DFT results

LAK on r²SCAN geometries predicts that an In atom (bonded to 6 O; 2.73 Å from the defect) at interstitial H (charge -1; as a hydroxyl; nearest metals In at 2.6 Å, In at 2.7 Å, Ga at 2.8 Å, In at 2.8 Å and In at 3.0 Å) in a-InGaZnO4 model prepared by cooling at 270 K/ps (remark: such values missed their lab check, which had only other elements; a learned potential made the glass; metals trap two of the electrons, and in HSE06 such forms are almost never as stable as charge +1; includes a lasting rearrangement of the glass) has a ¹¹⁵In NMR quadrupolar coupling parameter C_Q of -393 MHz.